Computed values

We ran DFT-r2SCAN on Sc₆Ni₂PdZn₃ (space group Cmmm) and found that its mean distance from Pd to its 8 nearest neighbours is 2.804 Å. When Ag₂Cd₂In₂TeSe₅ (space group P1) is calculated with PET-OMat-S (machine-learned potential), the bulk modulus is 42 GPa. We ran DFT-HSE06 on KPtF₆ (space group R3̄) (remark: doubtful: it includes the strain energy of another functional's geometry) and found that its formation energy is -1.7 eV per atom. When MgCd₂S₂Se (space group P1) is calculated with DFT (LDA) (remark: doubtful: the gap is so narrow that the bands may be crossed or inverted), the calculated band gap is 0.1 eV. We ran PET-OMat-S (machine-learned potential) on Cu₂ZrP₂ (space group P3̄m1) (+3% uniaxial strain along [0001]) and found that its lowest optical phonon at the zone centre (negative if imaginary) is 105.5 cm⁻¹. When MoNi₂Al₃ (space group P4/mmm) is calculated with PET-OMat-S (machine-learned potential), the lowest optical phonon at the zone centre (negative if imaginary) is 114.6 cm⁻¹. When D022 TaPd₃ (space group I4/mmm) (+1.2% uniaxial strain along [100]) is calculated with DFT-PBEsol, the density of states within about 0.2 eV of the Fermi level is 0.357 states/eV per atom, the mean Fermi velocity is 5.302 10⁵ m/s, the energy relative to the unstrained cell is 1.193 meV/atom and the uniaxial stress, positive in tension is 2.088 GPa. We ran DFT-HSE06 on La₃Cu (space group P4/mmm) (remark: doubtful: it includes the strain energy of another functional's geometry) and found that its formation energy is -0.1 eV per atom. We ran DFT-HSE06 on Na₂HgSiS₄ (space group I4̄2m) (-3% uniaxial strain along [110]) and found that its calculated band gap is 2.3 eV. When TiNb₇ (space group P4/mmm) is calculated with DFT-r2SCAN, the density is 8.096 g/cm³, the mean distance to the nearest neighbour is 2.850 Å, the lattice constant a is 4.659 Å, the lattice constant c is 6.597 Å and the mean distance from the Nb site to its 8 nearest neighbours is 2.853 Å. We ran r2SCAN+rVV10 on NiPSe3 (space group C2/m) (+3.6% biaxial strain in the (001) plane, other dimensions held) (remark: not the ground state; without LO-TO splitting) and found that its highest zone-center phonon is 506 cm⁻¹. We ran SCAN on Ca₂ZnSi (space group Amm2) and found that its formation energy is -0.4 eV per atom.